Formula	Space group	Method	Result
SrZn2F6	P-31m	r²SCAN	r2SCAN Boltzmann-transport lattice thermal conductivity κl along the best-conducting direction at 300 K 3.63 W/m-K
ordered Ta0.5Nb0.5C	R-3m	r²SCAN	E_f -0.67 eV/atom
LiVMoO6	R3	r2SCAN+rVV10	density 4.28 g/cm³; energy relative to the most stable decomposition products 34 meV atom⁻¹; cohesive energy per atom 5.62 eV/atom
RhBe2	I4/mmm	r²SCAN	net spin moment 0.00 μB/atom